crystal	symmetry	case	method	direction-averaged κ_L for 20 nm grains at room temperature from the phonon BTE with an MLIP [W/m-K]
rhombohedral ZnGa4P4S	R3m, no. 160	temperature: 300, grain: 20	Boltzmann equation in PET-MAD, on a structure that the potential relaxed and DFT didn't	4.61
monoclinic FeAlO4H2	Pm, no. 6	temperature: 300, grain: 20	Boltzmann equation in PET-OMat, on a structure that the potential relaxed and DFT didn't	6.06
rhombohedral ZnAlAsSe	R3m, no. 160	temperature: 300, grain: 20	Boltzmann equation in PET-MAD, on a structure that the potential relaxed and DFT didn't	4.32
orthorhombic hafnium tin oxide (HfSnO4)	Cmmm, no. 65	temperature: 300, grain: 20	Boltzmann equation in PET-MAD, on a structure that the potential relaxed and DFT didn't	9.62
orthorhombic ZnSi2B12	Pnma, no. 62	temperature: 300, grain: 20	Boltzmann equation in PET-MAD, on a structure that the potential relaxed and DFT didn't	3.13
monoclinic GaAlO3	C2/m	temperature: 300, grain: 20	Boltzmann equation in PET-MAD, on a structure that the potential relaxed and DFT didn't	7.95
monoclinic Be2PH	Pm, no. 6	temperature: 300, grain: 20	Boltzmann equation in PET-MAD, on a structure that the potential relaxed and DFT didn't	7.48
ZnGeN2	I-42d	temperature: 300, grain: 20	Boltzmann equation in PET-MAD, on a structure that the potential relaxed and DFT didn't	8.63
tetragonal hafnium oxide (HfO2)	P42/mnm, no. 136	temperature: 300, grain: 20	Boltzmann equation in PET-MAD, on a structure that the potential relaxed and DFT didn't	9.03
La2MgSiO6	R-3	temperature: 300, grain: 20	Boltzmann equation in PET-MAD, on a structure that the potential relaxed and DFT didn't	3.84
Y2O2Te	I4/mmm	temperature: 300, grain: 20	Boltzmann equation in PET-MAD, on a structure that the potential relaxed and DFT didn't	5.20
rhombohedral BeScTiBO6	R3, no. 146	temperature: 300, grain: 20	Boltzmann equation in PET-MAD, on a structure that the potential relaxed and DFT didn't	4.66
hexagonal BSCl	P63mc, no. 186	temperature: 300, grain: 20	Boltzmann equation in PET-MAD, on a structure that the potential relaxed and DFT didn't	10.81
rhombohedral AlSiPN4	R-3, no. 148	temperature: 300, grain: 20	Boltzmann equation in PET-MAD, on a structure that the potential relaxed and DFT didn't	8.52
trigonal Ca3Mg2O2N2	P-3m1, no. 164	temperature: 300, grain: 20	Boltzmann equation in PET-MAD, on a structure that the potential relaxed and DFT didn't	5.41
orthorhombic HfSi2O3N2	Pbam, no. 55	temperature: 300, grain: 20	Boltzmann equation in PET-MAD, on a structure that the potential relaxed and DFT didn't	7.26
GaAlP2	R3m	temperature: 300, grain: 20	Boltzmann equation in PET-MAD, on a structure that the potential relaxed and DFT didn't	7.72
hexagonal aluminum nitride (AlN)	P63mc, no. 186	temperature: 300, grain: 20	Boltzmann equation in PET-MAD, on a structure that the potential relaxed and DFT didn't	35.97
cubic lithium oxide (Li2O)	Fm-3m, no. 225	temperature: 300, grain: 20	Boltzmann equation in PET-OMat, on a structure that the potential relaxed and DFT didn't	11.84
tetragonal ZnBeGeS4	I-4, no. 82	temperature: 300, grain: 20	Boltzmann equation in PET-MAD, on a structure that the potential relaxed and DFT didn't	2.81
rhombohedral MgAlON	R3m, no. 160	temperature: 300, grain: 20	Boltzmann equation in PET-MAD, on a structure that the potential relaxed and DFT didn't	25.78
cubic beryllium aluminum sulfide (BeAl2S4)	Fd-3m, no. 227	temperature: 300, grain: 20	Boltzmann equation in PET-MAD, on a structure that the potential relaxed and DFT didn't	4.95
orthorhombic magnesium nickel oxide (Mg2NiO3)	Immm, no. 71	temperature: 300, grain: 20	Boltzmann equation in PET-OMat, on a structure that the potential relaxed and DFT didn't	8.06
zincblende MgSe	-	temperature: 300, grain: 20	Boltzmann equation in PET-MAD, on a structure that the potential relaxed and DFT didn't	5.47